Calculated properties

Compound, System, Method, Remark, "ΔE of passivation with H2 and F2 molecular references at EF = E_midgap(Si0.75Ge0.25), negative = exothermic [eV]", Passivation reaction energy (negative if exothermic) from HF (Fermi level at mid-gap of Si0.75Ge0.25) [eV]
regular Si-Si bond with added H and F near the interface of SiO2 on Si0.75Ge0.25(001) strained to Si, 1.6 Å from interface 1 on the Si0.75Ge0.25 side, HSE, one site in one model; its depth differs with its charge; not checked against measurements, -3.68, -0.78